Formula & System & Method & Remark & Result \\
\hline
surface reaction CH$_2$CHCCH_ads → CH$_2$CHCC_ads + H_ads on C54-type TiSi$_2$(131) terminated by both Si and Ti atoms (axis convention a < b < c) & - & rev-vdW-DF2 & - & TS C···H distance (bond cleavage) 1.87 angstrom; transition-state imaginary-mode wavenumber with immobile slab atoms, sign dropped 768 1/cm; net atomic Bader charges summed over the adsorbate in the transition state -2.33 e; ZPE correction to the forward barrier -0.15 eV \\
clean monoclinic ZrO$_2$(001) surface & C atom (in C5H7O2; bonded to O and 2 C; one of 2 alike) of reacted acetylacetone (enol) (split into C5H7O2 (on Zr) and H (on O)), θ = 0.93 nm⁻² & HSE06 ΔSCF on r2SCAN+rVV10 geometries & its lab check passed, but had no case like this; the surface is metastable, as it has a lower form; other products may be lower; less sure, as electrons probably drifted into a level that the hole pulls down & C 1s BE (vs. E$_{vac}$ of the adsorbate-free surface, one-point calibration to experiment) 293.20 eV \\
product complex of Ta(N(CH$_3$)$_2$)5 + H$_2$O$_2$ → Ta(N(CH$_3$)$_2$)4(OOH) + HN(CH$_3$)$_2$ (gas-phase protolysis) & total electron spin 0 & ωB97X-D3(BJ) & - & interatomic distance R(Ta-N) for the bond cleaved during the reaction 2.42 angstrom; tantalum-nitrogen bond order from Mayer analysis for the bond that the reaction breaks 0.34; interatomic distance R(H-O) for the bond cleaved during the reaction 2.10 angstrom; hydrogen-oxygen bond order from Mayer analysis for the bond that the reaction breaks 0.00; r_Ta–O (bond formed during the reaction) 2.02 angstrom; Ta-O Mayer bond order (bond formed by the reaction) 1.00 \\
GeSe$_2$ in the amorphous state & reaction Ge-Se + NH3 → Ge-NH2 + H-Se of one molecule with one Ge-Se bond, at one 2.4 Å bond picked for a low product, with the attacked Ge bonded to 4 Se, and the leaving Se to 1 Se and 1 Ge at an angle of 108° to the bond & PBE0-D3(BJ) on r2SCAN+rVV10 geometries & not checked against measurements; a learned potential made the glass & reactant complex energy with respect to the isolated molecule and the empty glass 0.44 eV \\
HCHO on Si/Ti-terminated Ti$_5$Si$_3$(0001) & - & rev-vdW-DF2 & the program warned about an electronic state & ΔZPE of adsorption 0.08 eV; net Bader charge of the adsorbate -1.08 e; adsorbate-induced work function change, one adsorbate per 1.44 nm² -0.11 eV; highest adsorbate normal-mode frequency (harmonic approximation) 3059 1/cm \\
amorphous In-Ga-Zn oxide (In:Ga:Zn = 1:1:4) & Zn atom (bonded to 4 O; 2.09 Å from the defect) at an O vacancy (charge +2; the missing O was bonded to 1 Ga and 2 Zn; nearest metals Zn at 2.1 Å, Zn at 2.3 Å, Ga at 2.9 Å, Zn at 3.1 Å and Zn at 3.2 Å) & LAK on r2SCAN geometries & such values missed their lab check; a learned potential made the glass & QCC C_Q for Zn-67 29.6 MHz \\
surface of dried amorphous SiO$_2$, with exposed Si atoms under strain and 1.4 free OH per square nanometre & O atom (bonded to C and Si; one of 3 alike) of intact adsorbed Si(OEt)4, θ = 0.69 nm⁻² & r2SCAN+rVV10 & one small patch, and a learned potential made the glass; the surface is metastable, as it has a lower form; at best metastable, as a reacted form is lower & O–C bond length 1.44 angstrom; O–Si bond length 1.61 angstrom; z coordinate relative to the highest non-hydrogen atom of the slab without adsorbate 2.0 angstrom \\
bare Cu(100) surface & surface Cu atom (bonded to 8 Cu, and to C and W of the adsorbate; 0.1 Å above the adsorbate-free surface's top heavy atom; one of 4 alike) beside reacted W(CO)6 (split into C5O5W (on Cu) and CO (on Cu)), θ = 0.99 nm⁻² & r2SCAN+rVV10 & other products may be lower & length of the shortest copper–copper bond 2.50 angstrom; max. Cu-Cu bond distance 2.56 angstrom; distance from surface Cu to the bonded C atom of the adsorbate 2.27 angstrom; distance from surface Cu to the bonded W atom of the adsorbate 2.72 angstrom \\